Simulation summary

formula & symmetry & method & EST (electron) [eV] & energy of the self-trapped electron level below the conduction band edge [eV] & small electron polaron binding energy on a metal or metalloid site [eV] \\
\hline
NaTaMoO6 & #15 & DFT (r2SCAN) & 1.09 & 2.42 & 1.09 \\